Calculated properties

BaVNiAs2 (I-4m2), on the lattice of BaVNiP2 by r²SCAN → mean nearest-neighbour distance 2.567 Å, average distance from the As site to its 4 nearest neighbors 2.380 Å
SrLi2Te2 (I4/mmm) by PET-OMAD-S (machine-learned potential) → elastic stiffness c44 6.48 GPa, VRH Poisson's ratio 0.321, vL (polycrystal) 3.309 km/s, aggregate shear-wave velocity VS 1.698 km/s, Debye temperature from elastic constants 191.5 K